Simulation summary

| formula | system | functional | remark | result |
|---|---|---|---|---|
| rutile phase of TiO2 | (101) film clamped to the lattice of SnO2, space group Pc, the ideal rutile cell's axes | PBEsol | not checked against measurements; undoped rutile TiO2 comes out much too soft | site-averaged Ti polar displacement δa 0.162 angstrom; mean polar displacement Δ_Ti along b 0.000 angstrom; average c-axis polar displacement of titanium atoms 0.099 angstrom |
| SrTiO3 in the perovskite structure with 1 Nb and 1 N substituting for Ti and O, respectively, per 8 f.u. | lowest-energy configuration found, zero stress, space group P1, pseudocubic axes with a ≤ b ≤ c | r2SCAN+rVV10 | not checked against measurements; omits the quantum motion that keeps real SrTiO3 non-polar; includes local shifts around the defects | site-averaged Ti polar displacement δa 0.038 angstrom; mean polar displacement Δ_Ti along b 0.026 angstrom; average c-axis polar displacement of titanium atoms 0.094 angstrom |
| perovskite SrTiO3 with 1 Hf for Ti in 4 formula units | (111) film at +2% biaxial strain, space group P1, pseudocubic axes a ≤ b ≤ c | r2SCAN+rVV10 | not checked against measurements; for one orientation of the dopants; omits the quantum motion that keeps real SrTiO3 non-polar; includes local shifts around the defects | site-averaged Ti polar displacement δa 0.069 angstrom; mean polar displacement Δ_Ti along b 0.066 angstrom; average c-axis polar displacement of titanium atoms 0.092 angstrom |
| rutile TiO2 with 2 Ti replaced by Al and 1 oxygen vacancy in a supercell of 8 formula units | most stable configuration found, (101)-oriented film at 50% of the strain needed to lattice-match IrO2, P1 symmetry, axes of the ideal rutile cell | r2SCAN+rVV10 | not checked against measurements; undoped rutile TiO2 comes out much too soft; includes local shifts around the defects | site-averaged Ti polar displacement δa 0.038 angstrom; mean polar displacement Δ_Ti along b 0.037 angstrom; average c-axis polar displacement of titanium atoms 0.043 angstrom; ionic polarization calculated from formal charges 12.3 μC/cm2 |
| perovskite-phase PbTiO3 | (001)-oriented film under -2% biaxial strain, space group P4mm, pseudocubic setting with a ≤ b | PBEsol | not checked against measurements | site-averaged Ti polar displacement δa 0.000 angstrom; mean polar displacement Δ_Ti along b 0.000 angstrom; average c-axis polar displacement of titanium atoms 0.301 angstrom |
| perovskite-type SrTiO3 incorporating 2 H in the interstices and 1 vacancy on the Sr sublattice per 8 formula units | lowest-energy ordering sampled, stress-free Pm structure, pseudocubic axes labeled so that a ≤ b ≤ c | r2SCAN+rVV10 | not checked against measurements; omits the quantum motion that keeps real SrTiO3 non-polar; includes local shifts around the defects | site-averaged Ti polar displacement δa 0.056 angstrom; mean polar displacement Δ_Ti along b 0.000 angstrom; average c-axis polar displacement of titanium atoms 0.131 angstrom |
| Sr-site-substituted SrTiO3 in the perovskite structure (3 Ba per 4 f.u.) | lowest arrangement found, (001) film at -2% biaxial strain, space group P4mm, pseudocubic axes a ≤ b | LDA | not checked against measurements; for one orientation of the dopants; omits the quantum motion that keeps real SrTiO3 non-polar; includes local shifts around the defects | site-averaged Ti polar displacement δa 0.000 angstrom; mean polar displacement Δ_Ti along b 0.000 angstrom; average c-axis polar displacement of titanium atoms 0.155 angstrom |
| rutile TiO2 with 2 Ti replaced by La and 1 oxygen vacancy in a supercell of 16 formula units | lowest-energy configuration found, relaxed to zero stress, space group P1, parent rutile axes with a ≤ b | PBEsol | not checked against measurements; the rutile cell is partly reconstructed; the rutile cell can't hold a distortion that may lower it; undoped rutile TiO2 comes out much too soft; includes local shifts around the defects | site-averaged Ti polar displacement δa 0.056 angstrom; mean polar displacement Δ_Ti along b 0.047 angstrom; average c-axis polar displacement of titanium atoms 0.033 angstrom; ionic polarization calculated from formal charges 12.9 μC/cm2 |